NaCd2AlS4 (space group I-42m) | rSCAN | formation energy -1.12 eV/atom
Si$_{6}$CSn$_{3}$Ge$_{2}$ (space group C2, monoclinic) | HISS+SOC | energy of mixing from Si6CGe5 and Si6CSn5 in the C2 structure 58.13 meV/atom